| compound | space group | case | theory | remark | result |
|---|---|---|---|---|---|
| 1T-PtS2 | P-3m1, #164 | +2.25% [11-20]/[0001] shear strain | r²SCAN | - | calculated Eg (direct) 1.020 eV |
| C5N4 | R3c, #161 | - | r2SCAN+rVV10 | - | median optical transition energy 8.557 eV |
| GaBAs2 | Cm, #8 | - | GGA-PBEsol | - | mean atomic volume 18 Å³ per atom |
| TiY4N5 | I4/m, #87 | - | PET-MAD-S 1.6 (machine-learned potential) | without LO-TO splitting | ω_max(Γ) 522 cm^-1 |